Calculated properties

wurtzite GaN (P63mc), Zn on Ga's site, net spin 1 μB at charge 0 and 0 μB at charge -1
functional: HSE06
remark: such energies were too low in their lab check
vertical transition energy for radiative electron capture, initial charge state 0: 2.42 eV
vertical optical transition energy for hole ionization at q = 0: 0.79 eV

gaseous AlMe2(NMe2), name: (dimethylamido)dimethylaluminium
functional: PBE0-D3(BJ)//ωB97X-D3(BJ)
remark: not checked against measurements
IP_ad: 7.57 eV

naldrettite (Pd2Sb), r2SCAN structure, axes a < c < b
functional: LAK
ballistic-limit conductance per cross-sectional area, current crossing the (001) plane: 0.253 ×10¹⁵ S/m²
ballistic-limit conductance per cross-sectional area, current crossing the (100) plane: 0.282 ×10¹⁵ S/m²
ballistic-limit conductance per cross-sectional area, current crossing the (010) plane: 0.256 ×10¹⁵ S/m²
ballistic-limit conductance per cross-sectional area, current crossing the (110) plane: 0.282 ×10¹⁵ S/m²
ballistic-limit conductance per cross-sectional area, current crossing the (101) plane: 0.275 ×10¹⁵ S/m²
ballistic-limit conductance per cross-sectional area, current crossing the (011) plane: 0.256 ×10¹⁵ S/m²

LuTl3 (Pm-3m)
functional: PBEsol + Boltzmann transport with electron-phonon scattering
remark: the same calculation in r2SCAN missed its lab check
phonon-limited electrical resistivity at 295 K: 15.9 μΩ cm
carrier mean free path of the electrons at 295 K, as the ρλ product over the electron-phonon resistivity: 6.68 nm

amorphous Ga-Zn-O with Ga:Zn = 1:2, Zn atom (neighbours O at 1.91, 1.91, 1.99 and 2.13 Å; H at 1.87 Å; nearest metal Zn at 2.98 Å; 1.87 Å from the defect) at interstitial H (charge 0; as H on metal; nearest metals Zn at 1.7 Å, Zn at 1.8 Å, Zn at 1.9 Å, Zn at 2.8 Å and Zn at 3.5 Å)
functional: r²SCAN
remark: a learned potential made the glass; the structure isn't a minimum in HSE06; the isotropic part lacks core polarization; this form is never the stable one in HSE06
a_iso(⁶⁷Zn): -18.6 MHz
smallest-magnitude ⁶⁷Zn A-tensor principal component: -8.7 MHz
intermediate-magnitude ⁶⁷Zn A-tensor principal component: -19.0 MHz
⁶⁷Zn hyperfine tensor eigenvalue of greatest magnitude: -28.2 MHz

rubidium-intercalated graphite (RbC8), r2SCAN structure, axes a < b < c
functional: LAK
vF (Fermi-surface average): 7.16 ×10⁵ m/s

Nb (Im-3m), in shear on (123) along [11-1], other stresses relaxed
functional: r²SCAN
remark: the structure may change to another form before the highest stress
minimum phonon frequency over q-points commensurate with a small supercell at a shear strain of 24.5% (excluding acoustic modes at Γ, imaginary given as negative): 1.64 THz

surface reaction Al(CH3)2(ads) + CuI(ads) → Al(CH3)2I(ads) + Cu(ads) on Al-terminated θ-CuAl2(001)
functional: rev-vdW-DF2
remark: this method missed its lab check
Ea relative to separately adsorbed reactants: 0.63 eV

Al2SiO5 glass, reaction Si-O + H2O → Si-OH + H-O of one molecule with one Si-O bond, mean over 3 typical bonds
functional: r2SCAN on r2SCAN+rVV10 geometries
remark: barely checked against measurements; a learned potential made the glass; probably about 0.2 eV too low, to judge by coupled cluster on molecules; the search is unsure in glasses with a metal; at some sites the attacked bond doesn't fully break; includes the molecule's move from another atom, where it may react more easily; at some sites a higher saddle may lie on the way
activation energy relative to the molecule's lowest-energy state next to the bond: 2.36 eV

low quartz (SiO2), Ga substitutional on Si, charge 0, spin 1/2, about C1 symmetry, nucleus: Si with 4 O at 1.59 to 1.69 Å, 1.69 Å from the atom with the most spin
functional: DD-PBE0 on HSE06 geometries
remark: HSE06, which gave the structure, may spread the hole too far; the isotropic part lacks core polarization
isotropic hyperfine constant a(²⁹Si): 35.2 MHz
²⁹Si anisotropic hyperfine parameter b (with A∥ = a + 2b): -0.81 MHz

Si3Ge (P-4m2) with Sb on 2.08% of the Si sites (7.5×10²⁰ cm⁻³), ordered alloy, periodic array of neutral dopants, site beside 2 Si and 2 Ge, at the undoped r2SCAN lattice, site symmetry mm2, no spin-orbit coupling
functional: TASK on r2SCAN geometries
remark: not checked against measurements; another form is close in energy, and other methods may prefer it; the sampled k-points may miss some valleys
EF − E_CBM: 0.455 eV

amorphous InGaZnO4, O atom (neighbours Ga at 1.97 Å (which has 4 O), Ga at 1.99 Å (4 O), Ga at 2.02 Å (4 O), Zn at 2.20 Å (5 O); 2.43 Å from the defect) at an O vacancy (charge +2; the missing O was bonded to 1 Ga and 2 Zn; nearest metals Zn at 1.9 Å, Ga at 2.1 Å, Zn at 2.6 Å, Zn at 2.8 Å and Zn at 3.3 Å)
functional: LAK on r2SCAN geometries
remark: such values missed their lab check; a learned potential made the glass; the sign means little, as η is near 1
NQCC C_Q for ¹⁷O: -3.02 MHz
η (EFG): 0.96

gas-phase reaction Si(CH3)2(N(CH3)2)2 + Si(OCH3)(OSiH3)3 → Si(CH3)2(N(CH3)2)(OSi(OSiH3)3) + N(CH3)3, second reactant: a molecular model of a methoxy group; surface modeled: silica
functional: transition-state theory with Eckart tunneling on PW6B95-D3(BJ)//ωB97X-D3(BJ)
remark: not checked against measurements
log10 k at 100 °C (high-pressure limit, k in cm³ molecule⁻¹ s⁻¹): -54.5
log10 k at 200 °C (high-pressure limit, k in cm³ molecule⁻¹ s⁻¹): -46.8
log10 k at 300 °C (high-pressure limit, k in cm³ molecule⁻¹ s⁻¹): -41.7
log10 k at 400 °C (high-pressure limit, k in cm³ molecule⁻¹ s⁻¹): -38.1

bare m-HfO2(001) surface, surface Hf atom (bonded to 6 O; 0.9 Å below the adsorbate-free surface's top heavy atom) beside reacted HBr (split into Br (on Hf) and H (on O)), coverage 0.95 per nm²
functional: r2SCAN ΔSCF on r2SCAN+rVV10 geometries
remark: its lab check passed, but had no case like this; the surface is metastable, as it has a lower form; other products may be lower; less sure for a transition metal in a compound
binding energy offset of the hafnium 4f7/2 photoemission peak from the substrate's own peak: 0.03 eV
initial-state part of BE(Hf 4f7/2) − BE(substrate Hf 4f7/2): -0.16 eV
Hf 4f7/2 XPS shift due to final-state effects, measured from the substrate's own peak: 0.19 eV

gas-phase reaction CoCp2 → CoCp + Cp
functional: PBE0-D3(BJ)
remark: a ground state's spin is unsure
shortest Co-C distance to the leaving ligand in the reactant: 2.072 angstrom
r_max(Co–C), leaving ligand, reactant: 2.133 angstrom
overall Wiberg-Mayer bond order between the leaving ligand and the rest of the complex: 1.24
net Bader charge on the leaving group in the reactant: -0.38 e
electronic dissociation energy to unrelaxed fragments: 381 kJ/mol

silicon nitride Si-N scission by HF2⁻ with NH4⁺ (aqueous, cluster model SiF3-NHSiH3), 3 further explicit waters, etchant at 1 mol/L, its parts already together, associative path
functional: ωB97M-V/SMD//B3LYP-D4
remark: this method missed its lab check; rough, as its top isn't a saddle; ωB97M-V's Si-N barriers are far below those from measured etch rates
gas-phase electronic contribution to the activation free energy at 25 °C: 5.3 kJ/mol
ΔΔG‡_solv (continuum model, 25 °C): 50.8 kJ/mol
ΔZPVE term in ΔG‡ (25 °C): -13.7 kJ/mol
thermal enthalpy part of the Gibbs energy barrier at 25 °C: 4.9 kJ/mol
entropy correction (-TΔS) to the Gibbs activation energy at 25 °C: -13.2 kJ/mol

MoO(N(CH3)2)* → MoO* + N(CH3)2* on the Mo(321) surface
functional: RPBE//rev-vdW-DF2
energy barrier for the surface reaction from the adsorbed initial state: 0.60 eV

fcc Cu(111) / one sheet of graphene / fcc Cu(111) junction, listed from the bottom up, strained by up to 1.3%, close-packed rows parallel, the two leads aligned, taking the sheet's zigzag rows
functional: r2SCAN+rVV10
remark: an idealized interface
interlayer spacing (between the lower Cu and the graphene): 3.23 Å
shortest Cu-C distance (between the lower Cu and the graphene): 3.23 Å

gaseous SnBrI3, name: bromotriiodotin
functional: ωB97M-V//ωB97X-D3(BJ)
remark: not checked against measurements
vertical ionization potential: 9.77 eV
IP_ad: 9.32 eV
adiabatic EA: 2.72 eV

amorphous indium gallium zinc oxide with an atomic ratio of In:Ga:Zn = 2:2:1, O atom (bonded to 3 In and 1 Ga; 3.89 Å from the defect) at interstitial H (charge +1; as a hydroxyl; nearest metals Ga at 2.3 Å, Ga at 2.3 Å, Zn at 2.4 Å, Zn at 2.5 Å and In at 2.6 Å)
functional: r²SCAN
remark: not checked against measurements; a learned potential made the glass; includes a lasting rearrangement of the glass; without the cell's charged background, about 0.2 eV higher per unit of positive charge; with the core hole its sign may differ
initial-state oxygen 1s core-electron binding energy minus its mean value in the film without defects: 0.18 eV
initial-state oxygen 1s core-electron binding energy minus that of the same atom without the defect: 0.10 eV

a regular Si-Si bond with added O near the interface of Si4O5N2 on Si(001), 1.0 Å into the Si from interface 1
functional: r²SCAN
remark: one site in one model; not checked against measurements
energy released on binding a free O atom, with the defect in charge state 0 both before and after: 7.56 eV
dissociation energy to release a free O atom with the Fermi level at the VBM of Si (positive if bound): 7.56 eV
binding energy Eb with respect to a free O atom (EF at Si mid-gap, Eb > 0 if bound): 7.56 eV
BE relative to gas-phase atomic O (EC − EF = 0 in Si, positive = favorable binding): 7.56 eV

AlN, N-on-Al antisite, charge +1, spin 1/2, about Cs symmetry, nucleus: N with 3 Al at 1.81 to 1.82 Å, 2.53 Å from the atom with the most spin
functional: HSE06
¹⁴N isotropic hyperfine coupling constant: 13.4 MHz
¹⁴N anisotropic hyperfine constant b (A∥ = a + 2b): 4.83 MHz
¹⁴N quadrupole coupling constant e²qQ/h: -0.23 MHz
quadrupole asymmetry parameter: 0.55
Voronoi spin population of the atom: 0.096 electrons
s-orbital spin population in the atom's PAW sphere: 0.006 electrons

SiHCl3 adsorbed at the (011) face of IrSi with Si termination (axis convention b < a < c)
functional: rev-vdW-DF2
remark: this method missed its lab check
energy of adsorption (negative = exothermic): -0.47 eV
formation energy referenced to gas-phase HCl, SiH4 and H2: -2.89 eV

FeSi-type PdGa, r2SCAN structure
functional: HSE06 + Boltzmann transport with a constant mean free path
remark: not checked against measurements
orbital magnetoresistance with the field perpendicular to the current (three-axis average, field × mean free path = 100 T nm): 1.7 %
orbital magnetoresistance with the field perpendicular to the current (three-axis average, field × mean free path = 1000 T nm): 64 %
orbital magnetoresistance with field parallel to current (average of three axes, B times mean free path = 100 T nm): 0.71 %
orbital magnetoresistance with field parallel to current (average of three axes, B times mean free path = 1000 T nm): 16 %